Simulation summary

gas-phase dissociative ionization e⁻ + InMe2(NC4H8) → InMe(NC4H8)⁺ + CH3 + 2 e⁻, ligand: pyrrolidino by PBE0-D3(BJ)//ωB97X-D3(BJ) (remark: not checked against measurements) → 0 K thermochemical limit for the reaction 8.63 eV
gas-phase dissociative electron attachment e⁻ + Et2O → CH3CH2OCH2CH2 + H⁻, parent molecule: diethyl ether by CCSD(T)//ωB97X-D3(BJ) (remark: not checked against measurements) → 0 K thermochemical limit for the reaction 3.61 eV
gas-phase dissociative electron attachment e⁻ + MoCl4(PMe3)2 → MoCl3(PMe3)2 + Cl⁻ by PBE0-D3(BJ)//ωB97X-D3(BJ) (remark: not checked against measurements) → 0 K thermochemical limit for the reaction -0.32 eV
gas-phase dissociative ionization e⁻ + F2 → F⁺ + F + 2 e⁻, parent molecule: fluorine by PBE0-D3(BJ)//ωB97X-D3(BJ) → 0 K thermochemical limit for the reaction 18.87 eV
gas-phase dissociative electron attachment e⁻ + SnMe3(SiMe3) → SnMe2(SiMe3)⁻ + CH3 by r²SCAN-D4//ωB97X-D3(BJ) (remark: not checked against measurements) → 0 K thermochemical limit for the reaction 1.03 eV
the gas-phase dissociative ionization e⁻ + SiH(NH2)2 → SiH(NH2) + NH2⁺ + 2 e⁻ by r²SCAN-D4//ωB97X-D3(BJ) (remark: not checked against measurements) → 0 K thermochemical limit for the reaction 13.98 eV
electron-induced dipolar dissociation of gaseous Sb(OH)2 into Sb(OH)⁺ and OH⁻ by CCSD(T)//ωB97X-D3(BJ) (remark: not checked against measurements) → 0 K thermochemical limit for the reaction 9.59 eV
gas-phase dissociative electron attachment e⁻ + RhMeF2 → RhF2 + CH3⁻ by ωB97M-V//ωB97X-D3(BJ) (remark: not checked against measurements) → 0 K thermochemical limit for the reaction 1.67 eV
the gas-phase ion-pair formation e⁻ + BHBr2 → BHBr⁺ + Br⁻ + e⁻ by CCSD(T)//ωB97X-D3(BJ) (remark: not checked against measurements) → 0 K thermochemical limit for the reaction 8.53 eV
gas-phase dissociative electron attachment e⁻ + GeH3Ph → GeH3 + Ph⁻ by r²SCAN-D4//ωB97X-D3(BJ) (remark: not checked against measurements) → 0 K thermochemical limit for the reaction 2.58 eV
the gas-phase dissociative electron attachment e⁻ + NiHCl → NiH⁻ + Cl by B2GP-PLYP-D3(BJ)//ωB97X-D3(BJ) (remark: not checked against measurements; a ground state's spin is unsure) → 0 K thermochemical limit for the reaction 3.39 eV
O⁻ formation from gaseous RuO2F2 by electron-induced ion-pair dissociation, leaving RuOF2⁺ by CCSD(T)//ωB97X-D3(BJ) (remark: not checked against measurements; some of this molecule's thresholds have a large triples correction; a ground state's spin is unsure) → 0 K thermochemical limit for the reaction 13.09 eV
gas-phase dissociative electron attachment e⁻ + EtCHO → C2H5 + HCO⁻, parent molecule: propanal by r²SCAN-D4//ωB97X-D3(BJ) (remark: not checked against measurements) → 0 K thermochemical limit for the reaction 3.04 eV
the gas-phase ion-pair formation e⁻ + NbCl4 → NbCl3⁺ + Cl⁻ + e⁻ by PBE0-D3(BJ)//ωB97X-D3(BJ) (remark: not checked against measurements) → 0 K thermochemical limit for the reaction 8.61 eV
dissociative ionization of gaseous B(SH)3 by electron impact to give B(SH)2 + SH⁺ + 2 e⁻ by CCSD(T)//ωB97X-D3(BJ) (remark: not checked against measurements) → 0 K thermochemical limit for the reaction 14.62 eV
gas-phase ion-pair formation e⁻ + MoCpCl(CO)3 → MoCpCl(CO)2⁻ + CO⁺ + e⁻ by B2GP-PLYP-D3(BJ)//ωB97X-D3(BJ) (remark: not checked against measurements) → 0 K thermochemical limit for the reaction 13.13 eV
dissociation of an isolated AlCl2(NSi2H6) molecule into AlCl(NSi2H6) and Cl⁻ upon capture of a free electron by CCSD(T)//ωB97X-D3(BJ) (remark: not checked against measurements) → 0 K thermochemical limit for the reaction 1.52 eV
H⁻ formation from gaseous AlH(NiPr2) by electron-induced ion-pair dissociation, leaving Al(NiPr2)⁺ by B2GP-PLYP-D3(BJ)//ωB97X-D3(BJ) (remark: not checked against measurements) → 0 K thermochemical limit for the reaction 8.58 eV
the gas-phase dissociative electron attachment e⁻ + WH2F3 → WH2F2 + F⁻ by r²SCAN-D4//ωB97X-D3(BJ) (remark: not checked against measurements; a ground state's spin is unsure) → 0 K thermochemical limit for the reaction 1.64 eV
electron-attachment-induced CO loss from gas-phase BH(CO) giving BH⁻ by B2GP-PLYP-D3(BJ)//ωB97X-D3(BJ) (remark: not checked against measurements) → 0 K thermochemical limit for the reaction 1.86 eV
gas-phase dissociative ionization e⁻ + PhEt → CH2Ph⁺ + CH3 + 2 e⁻, parent molecule: ethylbenzene by PBE0-D3(BJ)//ωB97X-D3(BJ) → 0 K thermochemical limit for the reaction 10.47 eV
gas-phase dissociative ionization e⁻ + W(O)Me2 → W(O)Me⁺ + CH3 + 2 e⁻ by B2GP-PLYP-D3(BJ)//ωB97X-D3(BJ) (remark: not checked against measurements; a ground state's spin is unsure) → 0 K thermochemical limit for the reaction 10.65 eV
the gas-phase dissociative electron attachment e⁻ + POI → PI⁻ + O by B2GP-PLYP-D3(BJ)//ωB97X-D3(BJ) (remark: not checked against measurements) → 0 K thermochemical limit for the reaction 4.85 eV
gas-phase dissociative ionization e⁻ + SiCpMe → SiMe + Cp⁺ + 2 e⁻ by PBE0-D3(BJ)//ωB97X-D3(BJ) (remark: not checked against measurements) → 0 K thermochemical limit for the reaction 11.27 eV